Simulation summary

We ran GGA-PBEsol on the (100) facet of monoclinic Zr2Ti2NbN5 (space group #12) (4.5-Å-thick slab) and found that its mean distance to the nearest neighbour is 2.010 Å, its distance between the film's outermost nuclei is 3.253 Å and its shortest distance between two atoms is 1.914 Å.
We ran r2SCAN meta-GGA on the (100) facet of marcasite-type iron diselenide (space group #58) (21.2-Å-thick slab) and found that its mean distance to the nearest neighbour is 2.337 Å, its distance between the film's outermost nuclei is 21.10 Å and its shortest distance between two atoms is 2.244 Å.
We ran GGA-PBEsol on the (11-20) facet of trigonal In2GaSb3 (space group #156) (4.5-Å-thick slab) and found that its mean distance to the nearest neighbour is 2.701 Å, its distance between the film's outermost nuclei is 3.043 Å and its shortest distance between two atoms is 2.608 Å.
When the (010) facet of FeB-type hafnium monosilicide (3.8-Å-thick slab) is calculated with GGA-PBE, the mean distance to the nearest neighbour is 2.589 Å, the distance between the film's outermost nuclei is 2.178 Å and the shortest distance between two atoms is 2.464 Å.
When the (100) facet of tetragonal CaMn2Ge2 (space group #139) (5.9-Å-thick slab) is calculated with GGA-PBEsol, the mean distance to the nearest neighbour is 2.517 Å, the distance between the film's outermost nuclei is 4.112 Å and the shortest distance between two atoms is 2.367 Å.
We ran GGA-PBEsol on the (001) facet of monoclinic Rh2Al9 (space group #14) (4.3-Å-thick slab) and found that its mean distance to the nearest neighbour is 2.443 Å, its distance between the film's outermost nuclei is 3.880 Å and its shortest distance between two atoms is 2.373 Å.
We ran DFT-LDA on the (001) facet of beta-gallium(III) oxide (16.8-Å-thick slab) and found that its mean distance to the nearest neighbour is 1.833 Å, its distance between the film's outermost nuclei is 15.84 Å and its shortest distance between two atoms is 1.775 Å.
We ran GGA-PBEsol on the (10-10) facet of stage-1 LiC6 (3.7-Å-thick slab) and found that its mean distance to the nearest neighbour is 1.467 Å, its distance between the film's outermost nuclei is 2.356 Å and its shortest distance between two atoms is 1.288 Å.